Computed values

We ran r2SCAN on an O atom (bonded to 1 Ga and 2 Zn; 3.53 Å from the defect) at an O vacancy holding one H (charge -1; as H on metal; the missing O was bonded to 1 In, 1 Ga and 2 Zn; nearest metals Ga at 1.9 Å, In at 2.2 Å, Zn at 2.2 Å, Zn at 2.7 Å and Zn at 3.6 Å) in InGaZnO4 quenched into the amorphous state at 270 K ps⁻¹ (remark: such values missed their lab check; a learned potential made the glass; it may ionize in a larger cell; metals trap two of the electrons, and in HSE06 such forms are almost never as stable as charge +1) and found that its ¹⁷O C_Q is 4.99 MHz and its quadrupolar asymmetry is 0.74.